1. SrCu2Sb2 [No. 129]: r2SCAN reflectance (450 nm) 49 %, reflectance (550 nm) 40 %, reflectance (633 nm) 31 %, reflectance (650 nm) 30 %
2. Sr2Y2Bi2P [I4/mmm]: r2SCAN+rVV10 reflectance (450 nm) 42 %, reflectance (550 nm) 35 %, reflectance (633 nm) 34 %, reflectance (650 nm) 34 %
3. Ti2CoCu [No. 123]: r2SCAN reflectance (450 nm) 47 %, reflectance (550 nm) 42 %, reflectance (633 nm) 42 %, reflectance (650 nm) 42 %
4. Pd5InAl2 [No. 139]: r2SCAN reflectance (450 nm) 46 %, reflectance (550 nm) 59 %, reflectance (633 nm) 64 %, reflectance (650 nm) 65 %
5. DyMn12 [No. 119]: r2SCAN reflectance (450 nm) 46 %, reflectance (550 nm) 46 %, reflectance (633 nm) 49 %, reflectance (650 nm) 50 %
6. Sr2PdGa3Ge4 [No. 115]: r2SCAN reflectance (450 nm) 50 %, reflectance (550 nm) 56 %, reflectance (633 nm) 57 %, reflectance (650 nm) 56 %
7. MoRhPd2 [No. 160]: r2SCAN reflectance (450 nm) 70 %, reflectance (550 nm) 70 %, reflectance (633 nm) 71 %, reflectance (650 nm) 72 %
8. cubic Laves phase LuFe2: r2SCAN reflectance (450 nm) 52 %, reflectance (550 nm) 60 %, reflectance (633 nm) 60 %, reflectance (650 nm) 60 %